Compound & Space group & Theory & Result \\
\hline
CrRuIr$_2$ & Pmm2, #25 & r2SCAN & V/N 13.6 Å³ per atom \\
ScMnZn17 & R3m & r2SCAN & density of states at the Fermi energy 0.26 per eV per atom \\
Y$_3$Mn$_2$Sb$_3$O$_{14}$ & R$\bar{3}$m, #166 & r2SCAN+U & net magnetization 0.00 Bohr magnetons per atom \\
MnV$_4$S$_8$ & P6$_3$/mmc, #194 & r2SCAN & elastic shear modulus 45.9 GPa; E-modulus 110 GPa; lateral contraction ratio ν 0.19; crystal density 3.84 g/cm^3; B 54.2 GPa; universal anisotropy 0.96 \\